First-principles data

Ba8Zr3Sb4O24 (I4/mmm) / r2SCAN / net magnetic moment μ 0.0 Bohr magnetons per atom
ordered BeGeSb0.5P1.5 (C2) / r2SCAN / net magnetic moment μ 0.0 Bohr magnetons per atom
La2AuZnGe2 (Pmm2) / r2SCAN (remark: the magnetic order is undecided) / net magnetic moment μ 0.0 Bohr magnetons per atom
vanadium chromium silicide (VCrSi4) (P2) / r2SCAN / net magnetic moment μ 0.2 Bohr magnetons per atom
zinc-blende CdS (F-43m) / r2SCAN / net magnetic moment μ 0.0 Bohr magnetons per atom
cobalt rhodium silicide (Co4Rh4Si) (I4/mmm) / r2SCAN / net magnetic moment μ 1.2 Bohr magnetons per atom
manganese iron silicide (Mn3FeSi4) (R3) / r2SCAN / net magnetic moment μ 0.9 Bohr magnetons per atom
TaAl2 (Pnma) / r2SCAN / net magnetic moment μ 0.0 Bohr magnetons per atom